HSE06 ΔSCF predicts that a Si atom (bonded to 4 O at 1.53 to 1.69 Å; 1.5 Å from the defect's centre; 3.0 Å into the amorphous SiO2 from the interface) at an O dangling bond (backed by one Si) (charge -1; 3.6 Å into the amorphous SiO2 from the interface) in a stack of model 2 of the SiO₂/Si(110) interface (remark: atoms' shifts narrowly missed their lab check; one small model of the interface; the frozen core made Si's shifts 12% too large in test molecules; includes this model's interface dipole) has a BE(Si 2p) − mean BE(Si 2p inside defect-free Si) of 1.08 eV.